First-principles data

surface reaction H2(ad) → 2 H(ad) on Mo(110) with coadsorbed N(CH3)2 (4.5 nm⁻²), surface cell area 1.12 nm²
functional: optB88-vdW//rev-vdW-DF2
remark: not checked against measurements; it may split as it lands
reaction energy for separately adsorbed reactants and products: -1.25 eV

hydrogenated a-SiCN containing 39 atom % H (Si36N22C28H54 supercell), reaction Si-H + HCl → Si-Cl + H2 of one molecule with one Si-H bond, avg. over 3 typical bond sites
functional: rev-vdW-DF2 on r²SCAN+rVV10 geometries
remark: barely checked against measurements; the glass is a bond-switching model; probably about 0.2 eV too low, to judge by coupled cluster on molecules
energy of the transition state with respect to the separated reactants (free molecule and glass): 1.00 eV
barrier to reaction from the molecule's energetically most favourable state beside the bond: 1.43 eV

rhombohedral-stacked MoSe2 bilayer in the AbA BcB configuration, P = 1 GPa along the layer normal, ABC notation starting at the bottom, uppercase for anion sites
functional: optB86b-vdW
remark: not checked against measurements
dipole potential step (upper vacuum relative to lower vacuum): -65.5 mV
rigid-layer shear (C) mode frequency: 20.7 cm-1
wavenumber of the rigid-layer breathing mode: 34.9 cm-1
ΔE_VB at K (two highest valence bands): 73 meV
average electrostatic potential at the top-layer atoms relative to the bottom-layer atoms: -62.2 mV

hexagonal BN, Nb-on-B substitution
functional: DFT-HSE06
most positive thermodynamically stable charge state: 2 e
lowest stable charge state: -2 e

Rh [Fm-3m], random distribution of interstitial carbon, N_defects/N_sites = 5.8/100, static ions, directional average
functional: LDA + Kubo-Greenwood on PBEsol geometries
remark: not checked against measurements
residual resistivity ρ_0: 9.3 uOhm cm
ρ_res/c (c = defect concentration): 1.6 μΩ cm per % of sites

reaction Pt(MeCp)* → Pt* + (MeCp)* on Pt(111)
functional: rev-vdW-DF2
stretched Pt-C bond length in the TS geometry (bond breaking): 2.47 Å
absolute value of the transition-state imaginary frequency, frozen slab: 68 cm-1
net Bader charge on the adsorbate in the activated complex: 0.08 e
zero-point vibrational energy correction to the forward reaction barrier: -0.07 eV

NiSi [Pnma], Si interstitial, with one nickel atom dislodged from its original site
functional: PBEsol + defect scattering theory
remark: not checked against measurements; less reliable, as a host atom has left its site
orientationally averaged specific residual resistivity (dilute limit): 28.1 μΩ cm per at.%

SiO2 on Si(001) under 1.5% biaxial tension, O atom (bonded to 2 Si at 1.60 Å with an angle of 149°; 5.2 Å into the amorphous SiO2 from the interface) in a stack
functional: r²SCAN ΔSCF on HSE06 geometries
remark: atoms' shifts narrowly missed their lab check; one small model of the interface
O 1s binding energy shift relative to the average inside the amorphous SiO2: -0.15 eV

sinoite (Si2N2O), Si vacancy, charge -1, spin 1/2, about C1 symmetry, nucleus: O with 2 Si at 1.63 Å, 2.59 Å from the atom with the most spin
functional: DFT-HSE06
remark: this charge is never the stable one
integrated p spin density inside the atomic PAW sphere: 0.038 electrons

polar orthorhombic (Pca21) HfO2 with Zr on 25% of the cation sites, cell and ions relaxed to zero stress, single Hf24Zr8O64 SQS cell
functional: DFT-HSE06
remark: not checked against measurements
VRH bulk modulus: 219 GPa
shear modulus G (VRH): 117 GPa

gas-phase dissociative ionization e⁻ + AuMe3 → AuMe2⁺ + CH3 + 2 e⁻
functional: PBE0-D3(BJ)//ωB97X-D3(BJ)
remark: not checked against measurements
0 K thermochemical limit for the reaction: 9.09 eV

amorphous InGaZnO4 of low density (4.75 g/cm³), O atom (bonded to 1 In and 2 Zn at 1.90 to 2.01 Å), defect-free, quenched sample 2
functional: HSE06 on r²SCAN geometries
remark: such values missed their lab check; a learned potential made the glass
nuclear quadrupole coupling constant C_Q of ¹⁷O: 4.22 MHz